Within DFT-HSE06, ordered Ge₀.₅Si₀.₅O₂ (I4̄, tetragonal) is found to have a calculated band gap of 6.80 eV.